Simulation summary

Calculations on dissociative electron ionisation of isolated Co(CO)(NO) (products: Co(CO), NO⁺, 2 e⁻) with PBE0-D3(BJ)//ωB97X-D3(BJ) (remark: not checked against measurements) yield a minimum energy thermochemically required for the reaction at 0 K of 11.74 eV.